First-principles data

* reaction (MeCp)* → cyclo[C(CH2)CHCHCHCH]* + H* on Rh(211): RPBE//rev-vdW-DF2 reaction barrier measured from the adsorbed reactant 0.62 eV
* hydrolytic Si–N scission by the acid H3O⁺(aq) in a Si(NH2)3-NHSi(NH2)3 cluster representing silicon nitride, associative attack at 1 molar etchant, with 3 more water molecules included explicitly: ωB97M-V/SMD//B3LYP-D4 (remark: this method missed its lab check) relative Gibbs energy of the pre-reactive complex (25 °C, separated reactants as zero) -40.3 kJ mol⁻¹, G_rel of the 1st TS (forming Si–O bond, 25 °C, zero at separated reactants) -10.4 kJ mol⁻¹, G_rel of the 1st intermediate (adduct, T = 25 °C, referenced to separated reactants) -29.8 kJ mol⁻¹, Gibbs free energy change from the separated reactants to the second intermediate, an adduct, at 25 °C -53.9 kJ mol⁻¹, free energy of the H-transfer transition state TS3 relative to the isolated reactants at 25 °C -44.7 kJ mol⁻¹, Gibbs energy of the third reaction intermediate (adduct) minus the summed Gibbs energies of the individual reactants at 25 °C -85.5 kJ mol⁻¹
* aqueous F⁻, singlet: ωB97M-V/SMD//B3LYP-D4 with no outer waters charge of the most negative donor atom in the intrinsic atomic orbital basis -1 e
* methylated amorphous SiO2 (a model of SiOCH), with 2.8 Si-CH3 and 1.4 OH per nm², reaction O-H* + Ru(EtCp)2 → O-Ru(EtCp)* + EtCpH (Ru(EtCp)2 = bis(ethylcyclopentadienyl)ruthenium) at a full inhibitor layer of butyl(dimethylamino)dimethylsilane (bound by SiMe2(nBu)(NMe2) + H* → SiC6H15* + C2H7N; 0.7 per nm²), 1.45 nm² cell, gas at 10 Pa: transition-state theory on r2SCAN+rVV10 (remark: not checked against measurements; one patch of a glass that a learned potential made; the slab may have a lower form; with estimated vibrations) log10 of the site-normalized net reaction rate in s⁻¹ at 150 °C, with competing channels neglected -28.5, log10 of the site-normalized net reaction rate in s⁻¹ at 250 °C, with competing channels neglected -22.3, log10 of the site-normalized net reaction rate in s⁻¹ at 350 °C, with competing channels neglected -18.1
* ordered Hf0.5Zr0.5O2 (space group Pc), H interstitial defect, ordered alloy, lowest-energy configuration along the migration path: PBEsol (remark: a rival form or path lies close; not checked against measurements) relaxation volume in charge state -1 with the Fermi level at the valence band maximum 3.2 Å³, defect relaxation volume in charge state -1 at EF = E_CBM 1.0 Å³
* gas-phase reaction Ca(OiPr)2 → Ca(OH)(OiPr) + propene: ωB97M(2)//PBE0-D3(BJ) (remark: not checked against measurements) reaction enthalpy change, ΔH_rxn (298 K) 62.7 kJ mol⁻¹
* gas-phase reaction SiMe3(NEt2) + NH3 → SiMe2(NH2)(NEt2) + CH4: ωB97M(2)//PBE0-D3(BJ) reaction enthalpy change, ΔH_rxn (298 K) -66.8 kJ mol⁻¹
* CoCl2* + Si* -> CoCl* + SiCl* on Co (0001): r2SCAN+rVV10//rev-vdW-DF2 (remark: this method puts whole depositions too far uphill) energy of reaction with all species adsorbed separately 0.01 eV
* gas-phase dissociation WCl5(NHMe2)⁻ → WCl4(NHMe2)⁻ + Cl: ωB97M-V//ωB97X-D3(BJ) (remark: not checked against measurements; far from the other functionals) energy of dissociation at 0 K 3.81 eV
* amorphous InGaZnO4 cooled from the melt at 3 K/ps, O atom (bonded to 1 In and 2 Ga; 3.58 Å from the defect) at interstitial H (charge -1; as H on metal; nearest metals Ga at 1.7 Å, Zn at 1.9 Å, Ga at 2.4 Å, Ga at 2.6 Å and Ga at 3.2 Å): r2SCAN (remark: such values missed their lab check; a learned potential made the glass; usually not the lowest form at this charge) ¹⁷O NMR quadrupolar coupling parameter C_Q 5.92 MHz, quadrupole asymmetry parameter η 0.59
* non-crystalline In-Zn oxide of metal composition In:Zn = 1:5, O atom (bonded to 1 In and 3 Zn; to 4 Zn without the defect; 2.11 Å from the defect) at an O vacancy (charge +2; the missing O was bonded to 2 In and 2 Zn; nearest metals In at 1.8 Å, Zn at 2.2 Å, Zn at 2.5 Å, In at 2.9 Å and Zn at 3.2 Å): r2SCAN (remark: such values missed their lab check; a learned potential made the glass) ¹⁷O NMR quadrupolar coupling parameter C_Q -3.46 MHz, quadrupole asymmetry parameter η 0.31
* AlCl(NCO)⁺ → NCO⁺ + AlCl (gas phase): ωB97M-V//ωB97X-D3(BJ) (remark: not checked against measurements) energy of dissociation at 0 K 7.04 eV